Simulation summary

crystal; space group; system; functional; remark; result
stannite Zn2CuInS4; I-42m, #121; -; PBEsol; -; highest zone-centre vibration of the computed cell 333.6 cm⁻¹
2H-tin(IV) sulfide; -; -; rVV10; -; highest zone-centre vibration of the computed cell 313.4 cm⁻¹
Hg2Zn3CdSe6; P1, #1; -; HSE06; -; "highest zone-centre vibration of the computed cell 212.2 cm⁻¹; energy of mixing from HgZn2Se3 and HgCd2Se3 in the Cc structure 4.901 meV/atom"
BaMgO2; P4/mmm; -; PBEsol; -; highest zone-centre vibration of the computed cell 426.6 cm⁻¹
KAgAl2S4; I-42m, #121; -; r2SCAN; -; highest zone-centre vibration of the computed cell 473.0 cm⁻¹
NiPt2Fe; P4/mmm, #123; -; PET-OMat-S (machine-learned potential); -; highest zone-centre vibration of the computed cell 234.4 cm⁻¹
Bi2Se2BrCl; Pm; -; r2SCAN+D3(BJ); -; highest zone-centre vibration of the computed cell 187.3 cm⁻¹
potassium metaborate; C2/m, #12; -; PBEsol; -; highest zone-centre vibration of the computed cell 1228 cm⁻¹
KGaC; P6_3/mmc, #194; -; r2SCAN; -; highest zone-centre vibration of the computed cell 678.9 cm⁻¹
MgHg3Te4; P-43m, #215; -; optB86b-vdW; -; highest zone-centre vibration of the computed cell 240.4 cm⁻¹
RbNaBr2; P4/nmm; -; HSE06; -; highest zone-centre vibration of the computed cell 198.9 cm⁻¹
H3SI; R3m, #160; -; rVV10; -; highest zone-centre vibration of the computed cell 2150 cm⁻¹
SrPdH4; Immm; -; r2SCAN; -; highest zone-centre vibration of the computed cell 1962 cm⁻¹
K2SiN2; I4/mmm, #139; -; r2SCAN; -; highest zone-centre vibration of the computed cell 1255 cm⁻¹
Cd2ZnSeSTe; Imm2, #44; -; PET-OMAD-S+D3(BJ) (machine-learned potential); -; "highest zone-centre vibration of the computed cell 293.9 cm⁻¹; energy of mixing from Cd2ZnS2Te and Cd2ZnSe2Te in the I-4m2 structure 2.966 meV/atom"
lutetium tantalate; I4_1/a, #88; -; MACE-MPA-0+D3(BJ) (machine-learned potential); -; highest zone-centre vibration of the computed cell 793.1 cm⁻¹
α-lithium gallium oxide; -; -; PBEsol; -; highest zone-centre vibration of the computed cell 566.8 cm⁻¹
Ta5Pt; Cmmm, #65; -; PET-OMAD-S (machine-learned potential); -; highest zone-centre vibration of the computed cell 182.1 cm⁻¹
K3Br2ClF6; C2/m, #12; -; PBEsol; -; "highest zone-centre vibration of the computed cell 460.4 cm⁻¹; energy of mixing from KClF2 and KBrF2 in the C2/m structure 1.071 meV/atom"
Zr3Se2SH3Cl3; Cm, #8; -; r2SCAN+D3(BJ); -; "highest zone-centre vibration of the computed cell 1342 cm⁻¹; energy of mixing from ZrSHCl and ZrSeHCl in the R3m structure 0.231 meV/atom"
BeAg2GeSe4; I-42m, #121; -; r2SCAN; -; highest zone-centre vibration of the computed cell 487.3 cm⁻¹
FeIr3; Fmmm; -; HSE06; doubtful; highest zone-centre vibration of the computed cell 235.1 cm⁻¹
BN; F-43m; -; BEEF-vdW; -; highest zone-centre vibration of the computed cell 1144 cm⁻¹
BaPtNi; Imma, #74; -; MACE-MPA-0 (machine-learned potential); -; highest zone-centre vibration of the computed cell 145.7 cm⁻¹
CrFeCoGaC; Pmmm, #47; -; SevenNet-0 (machine-learned potential); -; "highest zone-centre vibration of the computed cell 634.5 cm⁻¹; energy of mixing from CrCo2GaC and CrFe2GaC in the P4/mmm structure -5.804 meV/atom"
ZnCd3S4; P-43m, #215; -; r2SCAN+D4; -; "highest zone-centre vibration of the computed cell 304.2 cm⁻¹; energy of mixing from ZnS and CdS in the F-43m structure 10.96 meV/atom"
YHTe2; P2_1/m, #11; -; HSE06+D3; -; highest zone-centre vibration of the computed cell 2125 cm⁻¹
BiSb3SeTe5; Cm, #8; -; r2SCAN+D3(BJ); -; "highest zone-centre vibration of the computed cell 173.4 cm⁻¹; energy of mixing from Sb4SeTe5 and Bi4SeTe5 in the C2/m structure 4.008 meV/atom"
YMn2Sn2; Fmmm, #69; -; SevenNet-l3i5 (machine-learned potential); -; highest zone-centre vibration of the computed cell 242.8 cm⁻¹
PtPd3Mn4; I4/mmm, #139; -3.6% uniaxial strain along [100], other dimensions held; SevenNet-0 (machine-learned potential); -; "highest zone-centre vibration of the computed cell 238.1 cm⁻¹; energy relative to the unstrained cell 13.36 meV/atom; uniaxial stress, positive in tension -8.132 GPa"
ZnCd3Te4; Amm2, #38; -; SOGGA11; -; "highest zone-centre vibration of the computed cell 177.7 cm⁻¹; energy of mixing from ZnTe and CdTe in the P42/mnm structure 10.69 meV/atom"
Nb3VO10; Pm; -; rVV10; -; highest zone-centre vibration of the computed cell 953.7 cm⁻¹